| crystal | space group | system | functional | remark | result |
|---|---|---|---|---|---|
| Ti2WP2 | P4/mbm | - | GGA-PBEsol | - | average DOS within approximately ±0.2 eV of the Fermi level 0.571 states/eV per atom; isotropic shear modulus μ (Hill approximation) 112.9 GPa; VRH-averaged elastic modulus E 284.9 GPa; elastic constant C$_{11}$ 352.8 GPa; elastic constant C$_{12}$ 116.0 GPa; elastic constant C$_{13}$ 142.9 GPa |
| MgHf$_2$B$_6$ | P6/mmm, hexagonal | constrained to the MgTi$_2$B$_6$ lattice | DFT-LDA | - | average DOS within approximately ±0.2 eV of the Fermi level 0.138 states/eV per atom |
| WCo$_2$Zn | P4/mmm, tetragonal | -0.8% equibiaxial strain in (001) | HISS+SOC | - | average DOS within approximately ±0.2 eV of the Fermi level 0.429 states/eV per atom; average v$_F$ 6.455 10⁵ m/s |
| Yb$_2$NiPdSb$_2$ | P$\bar{4}$m2, tetragonal | constrained to the Yb$_2$PdPtSb$_2$ lattice | mBEEF | 4f moments left out | average DOS within approximately ±0.2 eV of the Fermi level 0.733 states/eV per atom; highest spin magnetic moment among all atomic sites 0.000 μ_B |
| Pd$_3$Au$_2$Ga$_2$ | C2/m, monoclinic | - | GGA-PBEsol | - | average DOS within approximately ±0.2 eV of the Fermi level 0.347 states/eV per atom |
| uranium iron sulfide UFeS₃ | Cmcm | uniaxial strain ∥ [001]: +0.8% | r²SCAN | doubtful: the cell isn't fully relaxed | average DOS within approximately ±0.2 eV of the Fermi level 0.192 states/eV per atom; spin polarization around the Fermi energy 45.95 %; highest spin magnetic moment among all atomic sites 3.432 μ_B; energy relative to the unstrained structure 0.350 meV/atom; applied uniaxial stress (σ > 0 for tension) 0.518 GPa |
| MgZr2N | C2/m | - | WC | - | average DOS within approximately ±0.2 eV of the Fermi level 0.732 states/eV per atom; average v$_F$ 2.909 10⁵ m/s |
| W$_2$HfVN$_4$ | R3m, rhombohedral | - | r²SCAN-L | - | average DOS within approximately ±0.2 eV of the Fermi level 0.293 states/eV per atom; spin polarization around the Fermi energy -11.97 %; highest spin magnetic moment among all atomic sites 1.152 μ_B |
| Hf$_2$CrZn | P4/mmm, tetragonal | constrained to the Ti$_2$CrZn lattice | MS-PBEl | - | average DOS within approximately ±0.2 eV of the Fermi level 0.883 states/eV per atom; average v$_F$ 3.471 10⁵ m/s |
| Ca$_2$Cu$_3$PdGe$_2$P$_2$ | C2, monoclinic | - | r²SCAN | - | average DOS within approximately ±0.2 eV of the Fermi level 0.259 states/eV per atom |
| cobalt distannide | I4/mcm, tetragonal | +3% [100] uniaxial strain | GGA-PBEsol | - | average DOS within approximately ±0.2 eV of the Fermi level 0.493 states/eV per atom; energy relative to the unstrained structure 9.402 meV/atom; applied uniaxial stress (σ > 0 for tension) 5.669 GPa |
| TiNb3C2P2 | P3m1 | - | HSE12s+SOC | - | average DOS within approximately ±0.2 eV of the Fermi level 0.227 states/eV per atom |